N8P4PbSn [R3m] by r2SCAN+rVV10 -> density ρ 4.82 g/cm³, energy above the lowest-energy combination of other phases 5 meV per atom, cohesive energy of the solid 4.74 eV/atom
B3W [P-6m2], (11-20)-oriented surface by r²SCAN -> specific surface energy 3.5 J/m²
CdGeIn2P4 [Pmn21], (110)-oriented surface by r2SCAN+rVV10 -> specific surface energy 0.7 J/m²
N6Sn2Ti9Zn6 [P-1], (001)-oriented surface by r²SCAN (remark: on (001), nearest to Sn and Zn) -> r²SCAN barrier height Eb for dissociative chemisorption of gaseous H2 1.18 eV, H2 dissociation TS energy (r2SCAN) 1.18 eV
GdAuO3 [Pbcm] by r²SCAN -> net spin moment 0.0 μB per atom
Ga7Li7Mg8O40Zn18 [P1] by HSE06 -> calculated minimum vertical gap between the valence and conduction bands 3.34 eV
AsCo3Ga2Ta2W [C222] by r²SCAN -> modulus of elasticity in shear 109 GPa, modulus of elasticity in tension 279 GPa
spinel ZnIn2O4 [Fd-3m] by HSE06 -> calculated minimum vertical gap between the valence and conduction bands 2.97 eV
Mo3N6Zr [P63/mcm] by r²SCAN -> K0 222 GPa
Co4Mg3MnNi [Imma] by r²SCAN -> maximum local moment m_max 3.43 Bohr magnetons, μ_0M_s 0.95 T, magnitude of the spin polarization at the Fermi level 38 %, energy of the lowest non-ferromagnetic order relative to the ferromagnetic state 39 meV per magnetic atom
Nb3O12Ta2 [Pbcn] by r²SCAN (remark: with most of the surface rearranged) -> elongation of the equilibrium crystal shape 1.05, equilibrium morphology flatness 1.13, mean surface energy of the equilibrium morphology 0.72 J/m², formation energy ΔEf for a 5 nm crystallite -2.751 eV/atom
Li2AgAs [Cmcm] by HSE06 -> calculated bandgap energy 0.5 eV
As3SbSe6 [P21/m] by r2SCAN+rVV10 -> modulus of elasticity in shear 11 GPa, modulus of elasticity in tension 30 GPa
NbRu2Sn [I4/mmm], (112)-oriented surface by r²SCAN -> work function Φ 4.3 eV
CsN36Si18Ti2W7 [P-6m2] by r²SCAN -> net spin moment 0.0 μB per atom
RhTe2 [Pnma] by r2SCAN+rVV10 -> ΔEf -0.5 eV/atom